Calculated properties

Crystal, Case, Method, Remark, ¹⁷O C_Q [MHz]
amorphous phase of InGaZnO4 (270 K/ps quench), "O atom (bonded to 2 Ga and 1 Zn; 3.15 Å from the defect) at an O vacancy holding one H (charge -1; as H on metal; the missing O was bonded to 1 In and 3 Zn; nearest metals In at 1.6 Å, In at 1.8 Å, Zn at 2.0 Å, Zn at 3.6 Å and In at 3.9 Å)", LAK on r2SCAN geometries, "such values missed their lab check; a learned potential made the glass; metals trap two of the electrons, and in HSE06 such forms are almost never as stable as charge +1; includes a lasting rearrangement of the glass", 5.20